Calculated properties

We ran r²SCAN+rVV10 on CHF₃ on Si₀.₅Ge₀.₅(100)-(2×1):Cl, one Cl on every dimer atom (adsorbed without dissociation, 0.82/nm²) (remark: one random arrangement of the alloy) and found that its deformation energy of the surface is 0.00 eV, its deformation energy of the adsorbate is 0.00 eV, its interaction energy of the deformed adsorbate and surface is -0.20 eV, its nonlocal dispersion term of the adsorption energy is -0.12 eV, its zero-point energy change on adsorption is 0.02 eV and its highest harmonic wavenumber of the adsorbate is 3110 cm-1.
We ran HSE06+rVV10 on r²SCAN+rVV10 geometries on one Sr atom on free-standing monolayer h-BN with a six-atom hole (one ring) whose 6 rim atoms each carry one H (where it lands, in a periodic sheet of 72 atoms) and found that its highest filled level relative to the vacuum (on the atom's side) is -3.45 eV and its lowest empty level relative to the vacuum (on the atom's side) is -1.79 eV.
When pseudomorphic Ag on bare TaC(100) is calculated with DFT (PBEsol) (remark: the same calculation in r2SCAN+rVV10 missed its lab check on wetting), the energy per atom to add monolayer 1 from the unstrained bulk metal (negative if it wets) is 0.46 eV, the energy per atom to add monolayer 2 from the unstrained bulk metal is -0.11 eV, the energy per atom to add monolayer 3 from the unstrained bulk metal is -0.02 eV, the change in surface energy from the first monolayer, against the bulk metal is 0.74 J/m² and the binding energy per atom of the first monolayer against free atoms (positive if bound) is 2.63 eV.
When a Zn atom (with a share of the trapped electrons; neighbours O at 1.97, 2.02 and 2.04 Å; nearest metal Zn at 2.51 Å; 1.67 Å from the defect) at an O vacancy (charge 0; the missing O was bonded to 2 In and 2 Zn; nearest metals Zn at 1.7 Å, Zn at 1.8 Å, In at 2.4 Å, In at 2.7 Å and Zn at 2.7 Å) in amorphous 5:1:3 indium-gallium-zinc oxide is calculated with DFT (r2SCAN) (remark: such values missed their lab check; a learned potential made the glass), the quadrupole coupling C_Q of ⁶⁷Zn is -10.4 MHz and the field-gradient asymmetry η is 0.17.
When the reaction WF6 → WF5* + F* (with further changes of bonds) on disordered RuO2 layer on Ru(0001), with 3.8 OH per nm² (a model of ruthenium's native oxide) (1.57 nm² cell) is calculated with optB88-vdW//r²SCAN+rVV10 (remark: not checked against measurements; its electronic state is in doubt; one patch of a glass that a learned potential made; other bonds change too), the reaction energy (from the separated reactants to the adsorbed products, with the surface annealed) is -1.43 eV.
When gaseous HfF(NH3) (name: amminefluorohafnium) is calculated with ωB97X-D3(BJ), the zero-point energy is 1.041 eV, the lowest harmonic wavenumber is 28 cm-1 and the highest harmonic wavenumber is 3553 cm-1.
We ran DFT (r2SCAN) on an O atom (bonded to 1 In, 1 Ga and 1 Zn; 3.97 Å from the defect) at interstitial H (charge -1; as a hydroxyl; nearest metals Ga at 2.3 Å, Zn at 2.6 Å, Ga at 2.7 Å, Ga at 3.0 Å and In at 3.6 Å) in underdense amorphous InGaZnO₄ of density 5.24 g/cm³ (remark: not checked against measurements; a learned potential made the glass; metals trap two of the electrons, and in HSE06 such forms are almost never as stable as charge +1; without the cell's charged background, about 0.2 eV higher per unit of positive charge; with the core hole its sign may differ) and found that its initial-state O 1s binding-energy shift (relative to its element's mean in the defect-free film) is 0.12 eV and its initial-state O 1s binding-energy shift (relative to the same atom without the defect) is 0.12 eV.
When an O atom (bonded to 1 In, 1 Ga and 2 Zn; 2.96 Å from the defect) at interstitial H (charge +1; as a hydroxyl; nearest metals In at 2.5 Å, Zn at 2.5 Å, In at 2.7 Å, In at 2.7 Å and Zn at 2.7 Å) in amorphous 1:1:2 indium-gallium-zinc oxide is calculated with LAK on r²SCAN geometries (remark: such values missed their lab check; a learned potential made the glass), the quadrupole coupling C_Q of ¹⁷O is -2.13 MHz.